DFT results

a (001) superlattice of anatase TiO2 and SnO2 (2 and 2 cation planes in turn, stress-free) was studied in r²SCAN+rVV10 (remark: not checked against measurements), where its energy relative to 0.5 anatase TiO2 + 0.5 rutile SnO2 equals 235.3 meV per formula unit.